- hydrolytic cleavage of the silicon–oxygen bond of the SiO$_2$ model compound Si(OH)F$_2$-OSiH$_3$ by H$_3$O⁺ in aqueous acid, no additional explicit H2O molecules, 1 mol/L etchant, associative route: DLPNO-CCSD(T)/CBS//B3LYP-D4 plus ωB97M-V/SMD solvation (remark: this method missed its lab check; with so few waters the separated reactants lie too high, so the etchant seems too reactive) Gibbs energy of the reactant complex relative to the separated reactants (25 °C) 13.3 kJ/mol, Gibbs energy of the first transition state relative to the separated reactants (Si-O forms and H transfer, 25 °C) 99.2 kJ/mol, Gibbs energy of the intermediate relative to the separated reactants (adduct, 25 °C) 63.1 kJ/mol, Gibbs energy of the second transition state relative to the separated reactants (Si-O breaks and H transfer, 25 °C) 95.7 kJ/mol, Gibbs energy of the product complex relative to the separated reactants (25 °C) 50.5 kJ/mol
- Sn–N bond breaking by HF$_2$⁻(aq) in the SnF$_3$-NHSn(OH)$_3$ cluster model of an oxidized Sn nitride surface, 3 additional explicit waters, etchant concentration 1 mol/L, via initial coordination of the entering group to the metal: PBE0-D3(BJ)/SMD//B3LYP-D4 (remark: this method missed its lab check; includes the metal's uptake of water; the metal may hold too few waters; forms with a further bridge, which can be much lower, were left out) Gibbs energy of the reactant complex relative to the separated reactants (25 °C) -149.6 kJ/mol, Gibbs energy of the first transition state relative to the separated reactants (Sn-F forms and H transfer, 25 °C) -115.2 kJ/mol, Gibbs energy of the first intermediate relative to the separated reactants (with the bond whole and a new group other than water on the metal, 25 °C) -189.8 kJ/mol, Gibbs energy of the second transition state relative to the separated reactants (Sn-F forms, Sn-O breaks and H transfer, 25 °C) -114.0 kJ/mol, Gibbs energy of the second intermediate relative to the separated reactants (with the bond whole and a new group other than water on the metal, 25 °C) -208.2 kJ/mol, Gibbs energy of the third transition state relative to the separated reactants (Sn-O forms, Sn-N breaks and H transfer, 25 °C) -90.3 kJ/mol